Calculated properties

Q: What does rev-vdW-DF2 give for the elementary step CH3C(O)2CHC(CH2)O* + * → CH3C(O)2CHC(CH)O* + H* on Rh(100) (remark: this method missed its lab check)?
A: The activation energy from the adsorbed reactant is 0.80 eV.

Q: What does ωB97M-V//ωB97X-D3(BJ) give for the product complex of the gas-phase ligand exchange Hf(N(CH3)2)4 + Al(CH3)2Cl → Hf(N(CH3)2)3Cl + Al(N(CH3)2)(CH3)2 (singlet spin state) (remark: not checked against measurements)?
A: The 298 K enthalpy referenced to the isolated reactants is -218.3 kJ/mol.

Task: estimate the rev-vdW-DF2 result for the reaction Si3H8* → SiH3SiHSiH3* + H* on Co/Si-terminated CoSi(100) precovered with 3.2 Me-amd per nm² (1.56 nm² cell, Me-amd: N,N'-dimethylacetamidinate) (remark: this method missed its lab check on clean surfaces' barriers; the layer has a lower arrangement that the search missed; the barrier may be far too high, as the path may not begin at the reactant's lowest pose; the clean surface's cell may differ in width; the clean surface's value is doubtful).
Answer: ΔΔE_TS (covered − clean, each vs. gas phase) 3.51 eV

Q: What does DFT (r2SCAN) give for Pd at the Mo/TaN coincidence phase boundary, (110) plane of Mo against the Ta-terminated (0001) plane of WC-type TaN (areal solute density 1/1.05 nm⁻², commensurate 15:14 surface cells, θ = 0.4°, ε(TaN) = 1.4%, -0.7%) (remark: this method missed its lab check; an idealized interface, with no sites tried inside the TaN; the host has moments that may be an artifact)?
A: The free-surface minus interface segregation energy per solute atom (Rice-Wang, negative = embrittling), with the solute on the TaN fracture surface is -1.30 eV and the ΔW_sep/A, solute on the TaN fracture surface is -0.20 J/m².

Task: estimate the PBE0-D3(BJ) on r2SCAN+rVV10 geometries result for the reaction Ti-O + NH3 → Ti-NH2 + H-O of one molecule with one Ti-O bond in glassy SrTiO3 (at one 1.98 Å bond picked for a low transition state and for a low product, with the attacked Ti bonded to 5 O, and the leaving O to 3 Ti and 1 Sr at angles of 96°, 107° and 156° to the bond) (remark: barely checked against measurements; a learned potential made the glass; other bonds change too; probably about 0.2 eV too low, to judge by coupled cluster on molecules; the search is unsure in glasses with a metal; the attacked bond doesn't fully break).
Answer: TS energy (relative to the isolated molecule and bare glass) 0.00 eV and activation energy relative to the molecule's lowest-energy state next to the bond 0.18 eV

Task: estimate the HSE06 on r2SCAN geometries result for an In atom (bonded to 5 O at 2.09 to 2.24 Å) in amorphous ternary oxide containing indium and zinc in a mole ratio of 5 to 1 (quenched, defect-free, sample ID 7) (remark: such values missed their lab check, which had only other elements; a learned potential made the glass).
Answer: C_Q(¹¹⁵In) -159 MHz

Q: What does harmonic transition-state theory on r2SCAN+rVV10//rev-vdW-DF2 give for the TiBr2* + H* → TiBr* + HBr* reaction on the (131) facet of C54-phase TiSi2 (Si/Ti-terminated, a < b < c) (remark: the same calculation in rev-vdW-DF2 missed its lab check on barriers; no saddle, and the path may rise further)?
A: The log10(kf/s⁻¹) at 200 °C, per site at unit coverages is -15.1, the log10(kf/s⁻¹) at 300 °C, per site at unit coverages is -10.0, the log10(kf/s⁻¹) at 400 °C, per site at unit coverages is -6.4 and the base-10 logarithm of the per-site reverse rate constant in s⁻¹ at 300 °C and unit coverages is 11.1.

Task: estimate the PBE0-D3(BJ)/SMD//B3LYP-D4 result for aq. H2O2 oxidation of Al(OH)2(H2O)-PH2 (Al-P bond, AlP cluster model) (1 M etchant, +3 explicit H2O, multi-step oxidation) (remark: this method missed its lab check; includes the metal's uptake of water; the metal may hold too few waters).
Answer: G(INT3) − G(separated reactants) at 25 °C with the bond intact and a new non-water group bound to the metal -41.0 kJ/mol, Gibbs energy of the fourth transition state relative to the separated reactants (P-O forms, Al-P breaks, O-O breaks and H transfer, 25 °C) 14.2 kJ/mol and product-complex free energy at 25 °C, referenced to the free reactants -419.4 kJ/mol

Task: estimate the TASK result for carbon substituting for oxygen together with added hydrogen near the amorphous HfO2/amorphous InGaZnO4 interface (1.0 Å into the a-InGaZnO4 from interface 2) (remark: one site in one model; shallow levels aren't counted; the passivant doesn't stay bonded at the defect; includes a wider rearrangement of the stack).
Answer: stable charge state at the a-InGaZnO4 VBM 7 e and defect charge state with the Fermi level at the conduction band edge of amorphous InGaZnO4 -1 e

Task: estimate the DFT-PBEsol result for the band of the symmetric Si-C stretch of CH3 bonded to Si (mixed with the symmetric Si-O stretch of O bonded to two Si; one mode per cell) at the reacting site after the step O-H* + SiMe3(NMe2) → O-SiMe3* + HNMe2 on OH-functionalized Si(111) surface with one group bonded to each top-layer Si (A_cell = 1.2 nm²) (remark: an idealized termination; the product may have lower forms).
Answer: harmonic vibrational wavenumber ν̃ 636 cm-1

Task: estimate the PBEsol ΔSCF on r2SCAN+rVV10 geometries result for a surface Hf atom (bonded to 5 O and H; 0.9 Å below the adsorbate-free surface's top heavy atom; one of 2 alike) beside reacted GeH4 (split into GeH3 (on O) and H (on Hf)) on HfO2(001) (monoclinic, clean surface) (adsorbed at an areal density of 0.95/nm²) (remark: its lab check passed, but had no case like this; the surface is metastable, as it has a lower form; other products may be lower; less sure for a transition metal in a compound).
Answer: Hf 4f7/2 chemical shift referenced to the substrate's own Hf 4f7/2 line 0.01 eV

Q: What does binary-encounter-Bethe (BEB) theory on G0W0 levels//ωB97X-D3(BJ) give for gaseous Mn(OH)(hfac) (name: (hexafluoroacetylacetonato)(hydroxo)manganese) (remark: not checked against measurements)?
A: The peak total electron-impact ionisation cross-section is 23.4 Å² and the electron energy at the peak of the ionisation cross section is 106 eV.

Q: What does DFT-PBEsol give for B3-type AlN with Sb at 8.33% cation-site occupancy (σ = 0, single SQS configuration, Al44Sb4N48) (remark: not checked against measurements)?
A: The energy relative to the wurtzite phase is 30.6 meV per formula unit.

Q: What does DD-PBE0 on HSE06 geometries give for a substitutional gallium impurity at the indium site neighboring a substitutional magnesium impurity at the indium site in bixbyite In2O3 (space group Ia-3, no. 206) (charge 0, spin 1/2, on the In site with 6 O at a mean 2.18 Å and the In site with 6 O at a mean 2.19 Å, about C1 symmetry, nucleus: Ga with 6 O at 2.00 to 2.15 Å, part of the defect, 2.15 Å from the atom with the most spin) (remark: a lower, rearranged state exists)?
A: The ⁶⁹Ga quadrupolar coupling constant CQ is 14.2 MHz and the spin density integrated over the atom's Voronoi cell is -0.007 electrons.

Task: estimate the r2SCAN+rVV10//rev-vdW-DF2 result for the reaction Zr(Cp)* + H* → Zr* + CpH* on Al-terminated D023-ZrAl3(110) (remark: this method puts whole depositions too far uphill).
Answer: ΔE of reaction with adsorbates at infinite separation 2.34 eV

Q: What does optB88-vdW//rev-vdW-DF2 give for the reaction SiHCl3* → SiCl3* + H* on Si-terminated tetragonal MoSi2(112) precovered with 19.4 Mo per nm² (1.24 nm² cell) (remark: the same calculation in rev-vdW-DF2 missed its lab check on clean surfaces' barriers; an adsorbed state may be short-lived; it may split as it lands; the path may rise further; only an estimate, as no saddle converged; further bonds break past the saddle)?
A: The activation energy from the adsorbed reactant is 0.30 eV.